{"compound": "Au1 Ga1 Pd2", "space_group": "#131", "method": "PET-OMat-S (machine-learned potential)", "ΔHf [eV per atom]": -0.42}
{"compound": "C₁₆H₄Br₄N₄", "space_group": "#2", "method": "PET-OMAD-S+D3(BJ) (machine-learned potential)", "remark": "doubtful: it relaxed to a cell whose proportions differ from the given one's by over 8%; without LO-TO splitting", "top zone-centre optical mode [1/cm]": 3094}
{"compound": "Ge1 Pt3 W2", "space_group": "#8", "method": "LDA", "remark": "doubtful: it includes the strain energy of another functional's geometry", "ΔHf [eV per atom]": -0.12}
{"compound": "Tl2NaSmCl6", "space_group": "Fm-3m", "method": "PBEsol", "density ρ [g/cm3]": 4.496, "average nearest-neighbor distance ⟨dNN⟩ [Å]": 2.855, "length of lattice vector a [Å]": 10.55, "mean distance between the thallium site and the 12 closest atoms [Å]": 3.730}
{"compound": "Cu3 Li1", "space_group": "#221", "method": "PBEsol", "ΔHf [eV per atom]": -0.01}
{"compound": "Mn1 Pt3", "space_group": "#194", "method": "PET-OMat-S (machine-learned potential)", "G_VRH [GPa]": 68.95, "VRH-averaged elastic modulus E [GPa]": 185.3, "second-order elastic constant C11 [GPa]": 307.8, "second-order elastic constant C12 [GPa]": 150.6, "second-order elastic constant C13 [GPa]": 137.2, "second-order elastic constant C33 [GPa]": 308.7}
{"compound": "Cd3 Mg2 S1 Se4", "space_group": "#44", "method": "TASK", "hole conductivity effective mass (directional harmonic mean) [m₀]": 0.670}
{"compound": "Co4 Ga3 Mn1", "space_group": "#47", "system": "under biaxial strain of +1.6% in the (100) plane", "method": "PBEsol", "near-Fermi-level density of states (DOS, window half-width ≈ 0.2 eV) [states/eV per atom]": 0.540, "degree of spin polarisation around EF [%]": 45.40, "maximum atom-resolved spin moment [μ_B]": 2.815, "mean in-plane stress (negative in compression) [GPa]": 3.192}
{"compound": "Cd1 Hg3 Se8 Zn4", "space_group": "#156", "method": "r²SCANh", "theoretical band gap [eV]": 0.73}
{"compound": "Co1 Ni1 Ru4 Ta2", "space_group": "#123", "system": "-3% strain along [001], no Poisson relaxation", "method": "mBEEF", "near-Fermi-level density of states (DOS, window half-width ≈ 0.2 eV) [states/eV per atom]": 0.875, "σ (uniaxial, tension positive) [GPa]": -12.73}
{"compound": "Al1 Ga1 In2 N4", "space_group": "#44", "system": "under biaxial strain of -1% in the (001) plane", "method": "r2SCAN", "hole conductivity effective mass (directional harmonic mean) [m₀]": 0.720, "strain energy [meV/atom]": 1.684, "mean in-plane stress (negative in compression) [GPa]": -1.923}
{"compound": "Mg6 Pb2 S1 Se4 Te3", "space_group": "#42", "system": "under biaxial strain of -1% in the (001) plane", "method": "PBEsol+D3(BJ)", "remark": "doubtful", "hole conductivity effective mass (directional harmonic mean) [m₀]": 1.922}